{"compound": "Zr2TiRh3", "space_group": "P4/mmm", "method": "SCAN+rVV10", "average DOS within approximately ±0.2 eV of the Fermi level [states/eV per atom]": 0.910}
{"compound": "tetragonal WPt2", "space_group": "I4/mmm, tetragonal", "method": "LDA", "formation energy [eV per atom]": -0.22}